crystal, space group, theory, formation energy per atom [eV/atom]
tetragonal Y₂RuAl, P4/mmm, MACE-MPA-0 (machine-learned potential), -0.4